DFT results

compound & symmetry & case & functional & result \\
\hline
tetragonal ordered MgSn0.5Si0.5N2 & I-42m & at a pressure of 4.5 GPa & DD-r2SCANH & computed E_gap 3.5 eV \\
monoclinic Mn3FePd4 & P2/m & - & PBEsol+DMFT & highest long-lived on-site d-electron moment in the paramagnetic (PM) phase 3.928 Bohr magnetons; max. instantaneous d moment 4.019 Bohr magnetons \\
hexagonal SrIr2In9 & P6/mmm & -1.2% isotropic strain within the (11-20) plane & GGA-PBEsol & computed E_gap 0.0 eV \\
orthorhombic Nb11Ta & Cmmm & - & r2SCAN+D3(BJ)-ATM & density of states N(E) averaged over approximately E_F ± 0.4 eV 1.358 states/eV per atom \\